- Au2 Cu1 Sc3 Zn3 in P-62m, (10-10) facet, slab thickness = 6.1 Å: r2SCAN+SOC (remark: doubtful: it includes the strain energy of another functional's geometry) surface energy 1.60 J/m2
- Ge3 Pd2 in Pnma, (001) facet, slab thickness = 9.5 Å: DFT-PBEsol surface energy 1.25 J/m2